low-density amorphous InGaZnO<sub>4</sub> (5.53 g/cm³), Zn atom (bonded to 4 O at 1.89 to 2.02 Å), defect-free, quenched sample 7 by HSE06 on r²SCAN geometries (remark: such values missed their lab check; a learned potential made the glass) -> zinc-67 quadrupolar coupling C_Q 30.7 MHz